{"compound": "ordered Cs0.5Rb0.5F", "space_group": "P4/mmm, No. 123", "method": "PBEsol", "minimum optical phonon frequency ω_min at the Γ point (imaginary modes negative) [cm⁻¹]": 43.19}
{"compound": "wurtzite InP", "space_group": "P63mc, No. 186", "system": "+2% uniaxial strain parallel to [0001]", "method": "r²SCAN+D4", "minimum optical phonon frequency ω_min at the Γ point (imaginary modes negative) [cm⁻¹]": 55.08}